Computed values

AlN, Ge_Al-V_Al pair, charge +1, spin 3/2, about Cs symmetry, nucleus: Al with 4 N at 1.87 to 1.89 Å, 1.88 Å from the atom with the most spin, mean of 2 alike / DD-PBE0 on HSE06 geometries (remark: the isotropic part lacks core polarization) / isotropic ²⁷Al hyperfine coupling a -9.35 MHz / axial ²⁷Al hyperfine coupling b (A∥ = a + 2b) 0.38 MHz
alpha-Al2O3 (R-3c), Si on Al's site next to Y on Al's site, charge 0, spin 1/2, about C3 symmetry, nucleus: Al with 6 O at 1.83 to 2.01 Å, 3.39 Å from the atom with the most spin, mean of 3 alike / PBEsol on HSE06 geometries (remark: this charge is never the stable one; the isotropic part lacks core polarization) / isotropic ²⁷Al hyperfine coupling a 9.79 MHz / axial ²⁷Al hyperfine coupling b (A∥ = a + 2b) 0.64 MHz
ferroelectric orthorhombic HfO₂, Al_Hf-Hᵢ pair, charge +1, spin 1/2, about C1 symmetry, nucleus: Al with 5 O at 1.85 to 1.97 Å and 1 H at 2.12 Å, part of the defect, 2.47 Å from the atom with the most spin / PBEsol on HSE06 geometries (remark: a lower, rearranged state exists; the electron may be partly the host's own; the isotropic part lacks core polarization) / isotropic ²⁷Al hyperfine coupling a -5.67 MHz / axial ²⁷Al hyperfine coupling b (A∥ = a + 2b) 0.65 MHz
C (Fd3̄m, cubic), Al_C-Mg_C pair, charge 0, spin 1/2, about Cs symmetry, nucleus: Al with 6 C at 1.88 to 2.26 Å and 1 Mg at 2.16 Å, part of the defect, 1.93 Å from the atom with the most spin / PBEsol on HSE06 geometries (remark: the isotropic part lacks core polarization) / isotropic ²⁷Al hyperfine coupling a -29.2 MHz / axial ²⁷Al hyperfine coupling b (A∥ = a + 2b) 6.58 MHz